Crystal	Symmetry	System	Method	Average nearest-neighbor distance [Å]	Shortest Ti–X distance (X in the first shell) [Å]	Distance from Ti to its farthest first-shell neighbor [Å]
TiV2NbO8	Cmmm	+2.4% equibiaxial strain in (100), other strain components zero	r2SCAN meta-GGA	1.976	1.966	1.991